Computed values

MACE-MPA-0 (machine-learned potential) run on Pb2S2SeSn [Imm2, no. 44], +3% biaxial strain in the (001) plane finished: atomic volume = 28.5 Å^3/atom
PBEsol run on MgO2Zn [Pmc2_1, no. 26], +2% uniaxial strain along [100] finished: static dielectric constant κ = 7.7
PW91 run on SnGeSiO6 [P2] finished: calculated band gap = 2.96 eV
PBEsol run on In2Pt [Fm-3m, no. 225] finished: density of states within about 0.2 eV of the Fermi energy = 0.376 states/eV per atom, average electron speed at the Fermi level = 11.51 10⁵ m/s, isotropic shear modulus μ (Hill approximation) = 30.66 GPa, Young's modulus E in the Hill approximation = 84.14 GPa, c11 = 147.0 GPa, c12 = 91.19 GPa
PBE+U run on LiNbO3-type NiO3Ti, +2% biaxial strain in the (0001) plane finished: largest on-site spin moment = 1.710 Bohr magnetons [measured: unstrained NiO3Ti (trigonal, R-3): ordered moment = 2.2 μB (for Ni, 4.2 K)]
PBE run on PtSbSc [F-43m, no. 216], on the lattice of ScNiSb (remark: without LO-TO splitting) finished: top zone-centre optical mode = 276 cm⁻¹
LDA run on BiPPb2S6 [C2/m, no. 12] finished: calculated band gap = 0.00 eV
PBE run on IrPdSi4Ti2 [Pm, no. 6], -0.75% uniaxial strain along [010] finished: atomic volume = 14.7 Å^3/atom